compound  system  functional  remark  activation barrier from the adsorbed state [eV]
amorphous SiO2 with 4.1 OH per nm²  reaction O-H* + InCp → O-In* + CpH (InCp = (cyclopentadienyl)indium), 1.45 nm² cell  optB88-vdW//r²SCAN+rVV10  r2SCAN+rVV10 missed its lab check on barriers; one patch of a glass that a learned potential made; the adsorbed and transition states count from slightly different forms of the surface; the slab has a lower form  0.82
hydroxylated m-ZrO₂(-111) slab carrying 4.5 bridging OH per nm²  reaction Hf(MeCp)2Me(OMe) → Hf(MeCp)2(OMe)* + Me* (Hf(MeCp)2Me(OMe) = methoxo(methyl)bis(methylcyclopentadienyl)hafnium), slab cell with a surface area of 1.33 nm²  optB88-vdW//r²SCAN+rVV10  r2SCAN+rVV10 missed its lab check on barriers; includes a rearrangement of the surface  1.04